Computed values

- bare Mo(110), MoOCl4 adsorbed on a full inhibitor layer of aniline (bound by aniline → C6H6N* + ½ H2; 2.6 per nm²), less one molecule per cell,, 1.54 nm² cell, gas at 10 Pa: transition-state theory on r2SCAN+rVV10 (remark: not checked against measurements; with estimated vibrations) log10 θ_eq of the intact molecule at 400 °C, neglecting reactions 0.0
- β-Si3N4(0001) with 6.0 OH and 6.0 NH per nm², carrying the product of O-H* + MoCl5 → O-MoCl4* + HCl, H2 adsorbed, 1.50 nm² slab cell, gas phase at 10 Pa: transition-state theory on r2SCAN+rVV10 (remark: not checked against measurements; the precursor's own reaction is doubtful; the slab has a lower form) log10 θ_eq of the intact molecule at 250 °C, neglecting reactions -7.0
- hydroxylated monoclinic ZrO2(-111), with 4.5 bridging OH per nm², MoO2Cl2 adsorbed on a full inhibitor layer of (dimethylamino)trimethylsilane (bound by SiMe3(NMe2) + H* → SiC3H9* + C2H7N; 3.0 per nm²), 1.33 nm² cell, gas at 10 Pa: transition-state theory on ωB97M-V//r2SCAN+rVV10 (remark: not checked against measurements; with estimated vibrations) log10 θ_eq of the intact molecule at 400 °C, neglecting reactions -11.1
- a-WO₃ surface (4.1 OH nm⁻²) representing the native oxide of tungsten, MoO2Cl2 adsorbed on a full inhibitor layer of (dimethylamino)trimethylsilane (bound by SiMe3(NMe2) + H* → SiC3H9* + C2H7N; 2.7 per nm²), 1.46 nm² slab cell, gas phase at 10 Pa: transition-state theory on r2SCAN+rVV10 (remark: not checked against measurements; one patch of a glass that a learned potential made; with estimated vibrations) log10 θ_eq of the intact molecule at 400 °C, neglecting reactions -10.1
- amorphous SiO2 with 4.1 OH per nm², tetrakis(dimethylamido)hafnium adsorbed on a full inhibitor layer of benzotriazole (bound by benzotriazole + OH* → C6H4N3* + H2O; 2.1 per nm²), less one molecule per cell,, 1.45 nm² cell, gas at 10 Pa: transition-state theory on r2SCAN+rVV10 (remark: not checked against measurements; one patch of a glass that a learned potential made; the reference layer relaxed to a lower form; the slab has a lower form; with estimated vibrations) log10 θ_eq of the intact molecule at 250 °C, neglecting reactions -8.1
- amorphous Al₂O₃ film surface with an areal OH density of 7.2/nm², benzotriazole adsorbed, 1.11 nm² slab cell, gas phase at 10 Pa: transition-state theory on r2SCAN+rVV10 (remark: not checked against measurements; includes a surface proton's move; one patch of a glass that a learned potential made; the slab has a lower form) log10 θ_eq of the intact molecule at 250 °C, neglecting reactions -0.4
- bare Ru(0001), MoO2Cl2 adsorbed on a full inhibitor layer of acetylacetone (enol) (bound by Hacac → C5H7O2* + ½ H2; 2.5 per nm²), 1.57 nm² cell, gas at 10 Pa: transition-state theory on r2SCAN+rVV10 (remark: not checked against measurements; with estimated vibrations) log10 θ_eq of the intact molecule at 400 °C, neglecting reactions -5.3
- clean W(110) surface, tetrakis(dimethylamido)molybdenum adsorbed on a full inhibitor layer of aniline (bound by aniline → C6H6N* + ½ H2; 2.0 per nm²), 1.48 nm² slab cell, gas phase at 10 Pa: transition-state theory on rev-vdW-DF2//r2SCAN+rVV10 (remark: not checked against measurements; with estimated vibrations) log10 θ_eq of the intact molecule at 250 °C, neglecting reactions -7.6
- bare TiN(100) surface, bis(tert-butylimido)bis(dimethylamido)molybdenum adsorbed on a full inhibitor layer of butanal (bound by butanal → C4H7O* + ½ H2; 5.6 per nm²), less one molecule per cell,, 1.78 nm² slab cell, gas phase at 10 Pa: transition-state theory on r2SCAN+rVV10 (remark: not checked against measurements; with estimated vibrations) log10 θ_eq of the intact molecule at 250 °C, neglecting reactions -8.7
- clean Cu(111) surface, tetrakis(dimethylamido)hafnium adsorbed on a full inhibitor layer of acetylacetone (enol) (bound by Hacac → C5H7O2* + ½ H2; 2.7 per nm²), 1.48 nm² slab cell, gas phase at 10 Pa: transition-state theory on optB88-vdW//r2SCAN+rVV10 (remark: not checked against measurements; includes a rearrangement of the surface; the inhibitors move aside, over an unknown barrier; with estimated vibrations) log10 θ_eq of the intact molecule at 250 °C, neglecting reactions -3.9
- amorphous HfO₂ film surface with an areal OH density of 6.7/nm², H2O adsorbed on a full inhibitor layer of hexamethyldisilazane (bound by SiMe3(NHSiMe3) + H* → SiC3H9* + SiC3H11N; 2.5 per nm²), 1.19 nm² slab cell, gas phase at 10 Pa: transition-state theory on r2SCAN+rVV10 (remark: this method missed its lab check on layers' densities and losses; one patch of a glass that a learned potential made) log10 θ_eq of the intact molecule at 250 °C, neglecting reactions -3.0
- amorphous Ta₂O₅ film surface with an areal OH density of 4.7/nm², bis(ethylcyclopentadienyl)ruthenium adsorbed on a full inhibitor layer of acetic acid (bound by AcOH + OH* → C2H3O2* + H2O; 3.9 per nm²), less one molecule per cell,, 1.27 nm² slab cell, gas phase at 10 Pa: transition-state theory on optB88-vdW//r2SCAN+rVV10 (remark: not checked against measurements; one patch of a glass that a learned potential made; the slab has a lower form; with estimated vibrations) log10 θ_eq of the intact molecule at 250 °C, neglecting reactions 0.0